First-principles data

Q: What does PBEsol give for adsorbed atomic H on the (111) surface of Co [Fm-3m] (unreconstructed, with the B step (close-packed, with a triangular microfacet), on the vicinal (332) surface with terraces 11.3 Å wide, one H per 7.3 Å of step, with H in the terrace's middle, in an hcp hollow, bonded to 3 Co of the terrace)?
A: The magnetic moment on the H atom is 0.0 Bohr magnetons.